First-principles data

With PBE+D3(BJ), we obtain for HfZrSnS6 (space group P3m1) a theoretical E_g of 0.79 eV.
Calculations on PdAuGe₂ (space group #31) with PET-OMat-S (machine-learned potential) yield a softest optical mode frequency at q = 0 (negative if unstable) of 40.92 cm-1.
Calculations on Li₃AuB₄C₄ (space group #10) with AM05 (remark: doubtful: it includes the strain energy of another functional's geometry) yield a ΔE_f of -0.10 eV/atom.
Calculations on C5SiN8 (space group I-4) with PBE0@PBE yield a theoretical direct band gap of 2.948 eV.